Simulation summary

Calculations on ordered Ba0.5Ca0.5Se3 (No. 38) with r2SCAN (remark: doubtful: the cell and its end members may not have kept one structure) yield a ΔH_mix relative to BaSe3 (Cmcm) and CaSe3 (Cmcm) of 26.00 meV/atom.